Li8SiO6 (P63cm) by r²SCAN → lattice thermal conductivity in its best direction at 300 K by the Boltzmann equation in r2SCAN 9.04 W/(m K)
Ni3PtSi4 (P21/m) by isotropic Eliashberg theory in r2SCAN → superconducting temperature by isotropic Eliashberg theory 0.0 K
zircon-type ThGeO4 by HSE06 → calculated least direct gap 5.99 eV, calculated band gap with spin-orbit coupling 5.73 eV
Mg3WN4 (Pmn21) by evGW0 from r2SCAN → least direct gap by evGW0 5.62 eV
BaW2O6 (Pmma) by HSE06 → formation energy -2.33 eV/atom
LaAgTe2 (P21/c), (110) face by r²SCAN → surface energy 0.42 J/m2
Li2ZnSnS4 (Pc) by r2SCAN+rVV10 → bulk modulus 44 GPa
Ag2AsSe3 (Imm2) by r2SCAN+rVV10 → bulk modulus 44 GPa